r²SCAN+rVV10 predicts that Ti2HfPbO8 (#15) has a net spin moment of 0.0 μB per atom.

r²SCAN+rVV10 predicts that WTl2O4 (#12) has a net spin moment of 0.0 μB per atom.

r2SCAN gives Sc3Ni7B2 (R-3m) a net spin moment of 0.0 μB per atom.

r²SCAN+rVV10 gives Co2AgSe4 (#12) a net spin moment of 0.0 μB per atom.